Simulation summary

B_Si associated with H near the interface between SiO₂ and Si(001), model 2, 2.8 Å into the Si from interface 1
functional: HISS
remark: one site in one model; one charge is only metastable; the same calculation in HSE06 missed its lab check
E(-1/-2) − E_V, with E_V of Si: 1.95 eV

O vacancy near the interface of HfO2/SiO2 on Si(001) (model 2), 1.1 Å into the amorphous HfO2 from interface 3, the second interface of SiO2 with HfO2, at a site bonded to 2 Hf + 1 Si
functional: hybrid DFT (HSE06)
remark: one site in one model; one charge is only metastable; this method missed its lab check
E(+1/0) − E_V, with E_V of Si: -0.31 eV
E_c − E(+1/0), Si: 1.44 eV
E_t − E_v (+1/0), a-HfO₂: 2.51 eV
E_C − E_t (+1/0, a-HfO₂): 3.04 eV
E_t − E_v (+1/0), a-SiO₂: 3.27 eV
E_C − E_t (+1/0, a-SiO₂): 4.20 eV